Simulation summary

AM05 gives Au₂CaMg (P4/mmm, #123) a V/N of 20.4 Å^3/atom.
Experiment gives TeZn (F-43m) a static permittivity of 9.67 (sphalerite). r2SCAN gives sphalerite TeZn a static relative permittivity of 10.5.
rMS-RPBEl predicts that AlCaIn (I4/mmm, #139) has a V/N of 26.1 Å^3/atom.
HSE06 predicts that monoclinic AgCNS (at 12 GPa) has a calculated direct gap E_g,dir of 3.047 eV.
r2SCAN predicts that O₄Sn₃ (Pbam, #55) (on the lattice of Pb3O4) has a mean nearest-neighbour (NN) spacing of 2.137 Å and an average of the 6 shortest interatomic distances from the Sn site of 2.488 Å.
r2SCAN predicts that Hf₂InO (R3m, #160) has an E_form of -1.32 eV/atom.
r2SCAN predicts that ordered BeSe₀.₇₅S₀.₂₅ (Amm2, #38) has a calculated bandgap energy of 3.20 eV.
PET-OMat-S (machine-learned potential) gives Sr2IrRuFe2Ge4 (C222) an E_form of -0.41 eV/atom.